Crystal & System & Theory & Remark & Energy of the final state relative to the neutral dangling bond alone, H2 in the gas and a hole at the valence edge of Si [eV] \\
\hline
Si4O5N2 on (001)-oriented Si & Si dangling bond (backed by three Si, a centre of the Pb family) near the interface, 0.9 Å into the Si from interface 1, total charge +1, reaction: among the atoms of Si-H + H in a bond of the channel, a step that breaks Si-H and Si-H and forms Si-Si and H-H & HSE06 & one path at one site in one model; the H2 is bound to the site; the end differs between HSE06 and r2SCAN; this method missed its lab check & 0.23 \\